PBE0-D3(BJ)/SMD//B3LYP-D4 with no outer waters gives the aqueous conversion of [Hg(C6H5N3)(OH)(H2O)2]⁺ (distorted seesaw, singlet, ligand bound by 1 ring N, protonated at ring N) to [Hg(C6H5N3)(OH)]⁺ (linear, singlet, ligand bound by 1 ring N, protonated at ring N) (balanced by liquid water; ligand, in any protonation state: benzotriazole) (remark: not checked against measurements) a standard Gibbs free energy change at 25 °C of -16.2 kJ mol⁻¹.

r²SCAN-D4/SMD//B3LYP-D4 with no outer waters gives the aqueous conversion of [Pb(C3H4N2)(H2O)4]²⁺ (roughly square pyramidal, singlet, ligand bound by 1 ring N, protonated at ring N) to [Pb(C3H4N2)(H2O)2]²⁺ (trigonal pyramidal, singlet, ligand bound by 1 ring N, protonated at ring N) (balanced by liquid water; ligand, in any protonation state: pyrazole) (remark: not checked against measurements) a standard Gibbs free energy change at 25 °C of 2.9 kJ mol⁻¹.